DFT results

compound & symmetry & functional & mean interband ε2 from 800 to 2500 nm \\
\hline
tetragonal AcNiSi₃ & #107 & r²SCAN & 28 \\
Y2RuGa3 & R-3m & r²SCAN & 33 \\
hexagonal Y₃NiPd₂In₃ & #189 & r²SCAN & 27 \\
orthorhombic Zr₂Zn₂Ga & #65 & r²SCAN & 34 \\
trigonal EuAl₂Si₂ & #164 & r²SCAN & 10 \\
monoclinic Sc₆P₅ & #12 & r²SCAN & 12 \\
tetragonal Ti₂MnNiRh₂Al₂ & #115 & r²SCAN & 24 \\
cubic Li₂AuGa & #216 & r²SCAN & 20 \\
epsilon-Ti₂N & #136 & r²SCAN & 25 \\
tetragonal SrIr₄B₄ & #86 & r²SCAN & 17 \\
trigonal VMoC & #156 & r²SCAN & 32 \\
tetragonal La₅IrSe₄ & #139 & r2SCAN+rVV10 & 18 \\
orthorhombic MgAgAu & #63 & r²SCAN & 42 \\
hexagonal PuIr₃B₂ & #191 & r²SCAN & 21 \\
Sc2Zr2Ir3 & R-3m & r²SCAN & 13 \\
monoclinic Gd₄BC₂Br₃ & #11 & r²SCAN & 5.3 \\